Formula  Space group  Functional  Remark  Pugh's ratio B/G  P-wave velocity V_P [km/s]  Transverse wave speed c_T [km/s]  Debye sound velocity v_D [km/s]  θ_D [K]  Amorphous limit of the lattice thermal conductivity [W/(m K)]
Ta₂CrPt₉  P4/mmm  DFT-r2SCAN  metallic, and in good metals electrons carry most of the heat  2.33  4.54  2.37  2.65  317  0.83
PbMo₂O₅(SeO₃)₂  P1̄  r2SCAN+rVV10  -  1.74  3.76  2.15  2.39  291  0.75
La₄Pd₂Ga₅  P2/m  DFT-r2SCAN  metallic, and in good metals electrons carry most of the heat  2.85  3.66  1.79  2.01  207  0.48
Mg₄TaPd₅  P4/mmm  DFT-r2SCAN  metallic, and in good metals electrons carry most of the heat  2.19  4.75  2.53  2.83  336  0.87
TaRh5  Cmmm  DFT-r2SCAN  metallic, and in good metals electrons carry most of the heat  1.84  5.94  3.33  3.71  456  1.2
SrAg2Au4  I4/mmm  DFT-r2SCAN  metallic, and in good metals electrons carry most of the heat  3.81  3.15  1.39  1.57  171  0.44
Sc12TiAl3  P4/mmm  DFT-r2SCAN  metallic, and in good metals electrons carry most of the heat  1.60  6.10  3.56  3.95  418  0.93
V₂Se₃  C2/m  r2SCAN+rVV10  -  1.57  3.62  2.12  2.35  257  0.59